DFT results

According to r²SCAN+SOC, AuNbZr₂ [P4/mmm] has a D(E) averaged from about 0.2 eV below to about 0.2 eV above EF of 0.978 states/eV per atom. At the HSE06 level, Au₃Ta [P4/nmm] shows a D(E) averaged from about 0.2 eV below to about 0.2 eV above EF of 0.474 states/eV per atom. At the r²SCAN+rVV10 level, V₂SSe₂Te [P3m1] shows a D(E) averaged from about 0.2 eV below to about 0.2 eV above EF of 0.553 states/eV per atom, a spin polarisation in the vicinity of the Fermi level of 79.23 % and a largest on-site spin moment of 1.483 μB. At the r2SCAN level, HfAlSe [P4/nmm] (on the lattice of HfGaSe) shows a D(E) averaged from about 0.2 eV below to about 0.2 eV above EF of 0.394 states/eV per atom, a ħω_p (directional average) of 4.474 eV, a basal-plane Drude plasma energy ħω_p of 5.369 eV, an intraband plasma frequency ωp (E ∥ c) of 1.547 eV, a directionally averaged resistivity–mean free path product of 17.93 10⁻¹⁶ Ω m² and a resistivity–mean free path product in the basal plane of 13.21 10⁻¹⁶ Ω m². At the HSE06 level, Fr2ZnF5 [P4/mmm] (remark: doubtful: the average over energy may be far from the value at the Fermi level itself, and can even change the other way) shows a D(E) averaged from about 0.2 eV below to about 0.2 eV above EF of 0.699 states/eV per atom. According to LDA, Al₂Ni₃Ta [P4/mmm] (cell parameters taken from TaIr₃Al₂) has a D(E) averaged from about 0.2 eV below to about 0.2 eV above EF of 0.794 states/eV per atom. At the LDA (VWN) level, ZrScPSe [R3m] shows a D(E) averaged from about 0.2 eV below to about 0.2 eV above EF of 0.308 states/eV per atom and a Fermi velocity averaged over the Fermi surface of 3.163 10⁵ m/s. According to LDA, Si₃Al₅ [Cmmm] (remark: doubtful) has a D(E) averaged from about 0.2 eV below to about 0.2 eV above EF of 0.380 states/eV per atom. According to AM05, RhMnBaP₂ [I4̄m2] has a D(E) averaged from about 0.2 eV below to about 0.2 eV above EF of 0.512 states/eV per atom. At the vdW-DF-cx level, Hf₃Se₅Te [P3m1] shows a D(E) averaged from about 0.2 eV below to about 0.2 eV above EF of 0.168 states/eV per atom. At the revTPSS level, MoAl [Cmcm] shows a D(E) averaged from about 0.2 eV below to about 0.2 eV above EF of 0.709 states/eV per atom and a Fermi velocity averaged over the Fermi surface of 3.555 10⁵ m/s. At the vdW-DF2 level, PtAg3 [Pm-3m] (+2% uniaxial strain along [001]) shows a D(E) averaged from about 0.2 eV below to about 0.2 eV above EF of 0.286 states/eV per atom, a Fermi velocity averaged over the Fermi surface of 9.822 10⁵ m/s, a total energy per atom referenced to zero strain of 1.322 meV per atom and a tension-positive uniaxial stress of 0.988 GPa. According to r²SCAN+rVV10, LiSrBa [I4mm] has a D(E) averaged from about 0.2 eV below to about 0.2 eV above EF of 1.287 states/eV per atom. According to PBEsol, PdRuSi₂ [Pmc2₁] has a D(E) averaged from about 0.2 eV below to about 0.2 eV above EF of 0.177 states/eV per atom, a Hill shear modulus of 107.2 GPa, a polycrystalline Young's modulus (Hill) of 273.7 GPa, a VRH Poisson's ratio of 0.277, a polycrystalline P-wave velocity of 6.620 km s⁻¹ and an aggregate shear-wave velocity VS of 3.675 km s⁻¹. At the PBEsol level, InNi [P6/mmm] (cell parameters taken from CuIn) shows a D(E) averaged from about 0.2 eV below to about 0.2 eV above EF of 0.550 states/eV per atom, a largest on-site spin moment of 0.000 μB, a ħω_p (directional average) of 4.808 eV, a basal-plane Drude plasma energy ħω_p of 2.748 eV, an intraband plasma frequency ωp (E ∥ c) of 7.365 eV and a directionally averaged resistivity–mean free path product of 13.93 10⁻¹⁶ Ω m². According to HISS+SOC, Pd₂InAu [P4mm] has a D(E) averaged from about 0.2 eV below to about 0.2 eV above EF of 0.263 states/eV per atom.